DFT results

| Compound | System | Method | Remark | Stable charge with the Fermi level at the VBM of amorphous In3GaZn2O8 [e] | Stable charge with the Fermi level at the CBM of amorphous In3GaZn2O8 [e] |
|---|---|---|---|---|---|
| V_O–N complex near the a-Al₂O₃/a-In₃GaZn₂O₈ interface | z = 0.6 Å into amorphous In₃GaZn₂O₈, with z = 0 at interface 2 | r2SCAN | one site in one model; shallow levels aren't counted; includes a wider rearrangement of the stack | 3 | -1 |
| oxygen vacancy near the a-HfO₂/a-In₃GaZn₂O₈ interface | 0.5 Å from interface 1 in a-In₃GaZn₂O₈, coordinated by 1 Ga, 1 Hf and 1 Zn | HSE06 | one site in one model; shallow levels aren't counted; a lower structure may be missing | 2 | 0.00 |